Calculated properties

We ran r²SCAN on V2Co (Fmmm) and found that its density of states N(E) averaged over approximately EF ± 0.2 eV is 1.272 states/eV per atom and its mean carrier speed at the Fermi energy is 2.851 10⁵ m/s. We ran rev-vdW-DF2 on Ti4CN2 (I-4m2) and found that its density of states N(E) averaged over approximately EF ± 0.2 eV is 0.693 states/eV per atom. We ran HSE on MgLuY (I4mm) (on the lattice of MgLaY) (remark: doubtful: the average over energy may be far from the value at the Fermi level itself, and can even change the other way) and found that its density of states N(E) averaged over approximately EF ± 0.2 eV is 0.952 states/eV per atom. We ran r2SCAN+SOC on Hf2Nb2CN (Cmmm) and found that its density of states N(E) averaged over approximately EF ± 0.2 eV is 0.450 states/eV per atom.